DFT results

formula  space group  system  functional  substitution energy [eV]
L10 NiCu  P4/mmm  Au substituting for Cu, 1 in 16  GGA-PBEsol  0.21
CO8Si3  C2, no. 5  Al_{Si} (site 2 of 2), 1 in 12  MACE-MPA-0 (machine-learned potential)  0.87
Ge2SiC  P3m1  Ga substituting for Ge (next to 1 C), 1 in 18  MACE-MPA-0 (machine-learned potential)  0.21
fcc Ir  -  Ru_{Ir}, 1 in 27  PET-OMAD-S (machine-learned potential)  -0.11